{"compound": "gas-phase dissociative electron attachment e⁻ + Zr(NH2)3(NMe2) → Zr(NH2)3⁻ + NMe2", "method": "PBE0-D3(BJ)//ωB97X-D3(BJ)", "remark": "not checked against measurements", "thermochemical onset at 0 K [eV]": 3.55}
{"compound": "gas-phase dissociative ionization e⁻ + SnMe2F → SnMeF⁺ + CH3 + 2 e⁻", "method": "PBE0-D3(BJ)//ωB97X-D3(BJ)", "remark": "not checked against measurements", "thermochemical onset at 0 K [eV]": 9.91}
{"compound": "gas-phase dissociative electron attachment e⁻ + MoCp2(OH)2 → MoCp(OH)2 + Cp⁻", "method": "ωB97M-V//ωB97X-D3(BJ)", "remark": "not checked against measurements; a ground state's spin is unsure", "thermochemical onset at 0 K [eV]": 0.54}
{"compound": "dissociative ionization of gaseous BH2(NCO) into BH(NCO) + H⁺ + 2 e⁻ by electron impact", "method": "B2GP-PLYP-D3(BJ)//ωB97X-D3(BJ)", "remark": "not checked against measurements", "thermochemical onset at 0 K [eV]": 17.87}
{"compound": "ion-pair production in the gas phase (e + TiCl(NH2) → TiCl⁺ + NH2⁻ + e)", "method": "ωB97M-V//ωB97X-D3(BJ)", "remark": "not checked against measurements", "thermochemical onset at 0 K [eV]": 10.27}
{"compound": "gas-phase dissociative ionization e⁻ + iPrOH → iPr + OH⁺ + 2 e⁻", "system": "parent molecule: isopropanol", "method": "PBE0-D3(BJ)//ωB97X-D3(BJ)", "thermochemical onset at 0 K [eV]": 16.80}
{"compound": "the gas-phase dissociative ionization e⁻ + Mg(OH)(OiPr) → Mg(OH)⁺ + OiPr + 2 e⁻", "method": "B2GP-PLYP-D3(BJ)//ωB97X-D3(BJ)", "remark": "not checked against measurements", "thermochemical onset at 0 K [eV]": 11.58}
{"compound": "the gas-phase dissociative ionization e⁻ + Ag(O2CH) → Ag + O2CH⁺ (rearranged) + 2 e⁻", "method": "ωB97M-V//ωB97X-D3(BJ)", "remark": "not checked against measurements", "thermochemical onset at 0 K [eV]": 10.73}
{"compound": "gas-phase dissociative ionization e⁻ + YCl2(NHMe) → YCl2⁺ + NHMe + 2 e⁻", "method": "PBE0-D3(BJ)//ωB97X-D3(BJ)", "remark": "not checked against measurements", "thermochemical onset at 0 K [eV]": 10.46}
{"compound": "gas-phase electron-impact dissociative ionization e + PH3 → PH2⁺ + H + 2e", "method": "CCSD(T)//ωB97X-D3(BJ)", "remark": "not checked against measurements", "thermochemical onset at 0 K [eV]": 13.26}
{"compound": "electron-induced heterolytic cleavage InCl3(CO) → InCl2(CO)⁺ + Cl⁻ in the gas phase", "method": "r2SCAN-D4//ωB97X-D3(BJ)", "remark": "not checked against measurements", "thermochemical onset at 0 K [eV]": 7.90}
{"compound": "gas-phase electron-impact dissociative ionization e + Co(O)H → CoH⁺ + O + 2e", "method": "CCSD(T)//ωB97X-D3(BJ)", "remark": "not checked against measurements; a large triples correction", "thermochemical onset at 0 K [eV]": 12.19}
{"compound": "EI fragmentation Zn(NCO)2 + e⁻ → [NCO]⁺ + Zn(NCO) + 2e⁻ (gas phase)", "method": "ωB97M-V//ωB97X-D3(BJ)", "remark": "not checked against measurements", "thermochemical onset at 0 K [eV]": 16.06}
{"compound": "Ni(OAc)(g) + e⁻ → Ni(g) + OAc⁻(g)", "method": "ωB97M-V//ωB97X-D3(BJ)", "remark": "not checked against measurements", "thermochemical onset at 0 K [eV]": 0.90}
{"compound": "gas-phase dissociative electron attachment e⁻ + ZnEtPh → ZnEt⁻ + Ph", "method": "PBE0-D3(BJ)//ωB97X-D3(BJ)", "remark": "not checked against measurements", "thermochemical onset at 0 K [eV]": 2.62}
{"compound": "gas-phase dissociative ionization e⁻ + InCl2(OEt) → InCl2 + OEt⁺ (rearranged) + 2 e⁻", "method": "CCSD(T)//ωB97X-D3(BJ)", "remark": "not checked against measurements", "thermochemical onset at 0 K [eV]": 9.35}
{"compound": "gas-phase dissociative ionization e⁻ + ZrCl(OMe) → ZrCl⁺ + OCH3 + 2 e⁻", "method": "CCSD(T)//ωB97X-D3(BJ)", "remark": "not checked against measurements; a ground state's spin is unsure", "thermochemical onset at 0 K [eV]": 11.93}
{"compound": "gas-phase ion-pair formation e⁻ + Hf(MeCp)(NMe2) → Hf(NMe2)⁺ + MeCp⁻ + e⁻", "method": "B2GP-PLYP-D3(BJ)//ωB97X-D3(BJ)", "remark": "not checked against measurements; a ground state's spin is unsure", "thermochemical onset at 0 K [eV]": 8.36}
{"compound": "gas-phase ion-pair formation e⁻ + CuCl(py) → CuCl⁻ + pyridine⁺ + e⁻", "system": "py: pyridine", "method": "B2GP-PLYP-D3(BJ)//ωB97X-D3(BJ)", "remark": "not checked against measurements", "thermochemical onset at 0 K [eV]": 9.86}
{"compound": "gas-phase electron-impact dissociative ionization e + C2F5Br → CF3CFBr⁺ + F + 2e", "system": "parent molecule: bromopentafluoroethane", "method": "CCSD(T)//ωB97X-D3(BJ)", "thermochemical onset at 0 K [eV]": 13.76}
{"compound": "gas-phase electron-impact dissociative ionization e + NFBr → NF⁺ + Br + 2e", "method": "PBE0-D3(BJ)//ωB97X-D3(BJ)", "remark": "not checked against measurements", "thermochemical onset at 0 K [eV]": 13.92}
{"compound": "gas-phase dissociative electron attachment e⁻ + Mo(allyl)(CO)2 → Mo(allyl)(CO)⁻ + CO", "method": "r2SCAN-D4//ωB97X-D3(BJ)", "remark": "not checked against measurements; a ground state's spin is unsure", "thermochemical onset at 0 K [eV]": 1.03}
{"compound": "gas-phase dissociative electron attachment e⁻ + GeH2MeCl → GeH2Me + Cl⁻", "method": "CCSD(T)//ωB97X-D3(BJ)", "remark": "not checked against measurements", "thermochemical onset at 0 K [eV]": 0.71}
{"compound": "gas-phase dissociative electron attachment e⁻ + Ni(dmap) → Ni⁻ + dmap", "system": "dmap: 1-dimethylamino-2-propoxo", "method": "PBE0-D3(BJ)//ωB97X-D3(BJ)", "remark": "not checked against measurements; the double hybrid and the other functionals disagree", "thermochemical onset at 0 K [eV]": 2.41}